Computed values

[HISS] N on O's site with added H near the interface of amorphous HfO2 on amorphous InGa3Zn2O8, 2.3 Å into the amorphous InGa3Zn2O8 from interface 1 (remark: one site in one model; a metastable level in HSE06; the passivant doesn't stay bonded at the defect; includes a wider rearrangement of the stack; its depth differs with its charge; the same calculation in HSE06 missed its lab check): transition level above valence band of amorphous InGa3Zn2O8 (+4/+2) = 2.65 eV